ScPa₃N₆ [Cmc2₁, #36] by r²SCAN -> ΔEf -1.93 eV per atom
LiGaBr4 [P21/c] by r2SCAN+rVV10 shifted to the HSE06 gap -> index of refraction along b at a wavelength of 589 nm 1.87, RI at 589 nm (40° from the c axis) 1.89, refractive index for 589 nm light polarised at an angle of 43° to the a-axis 1.92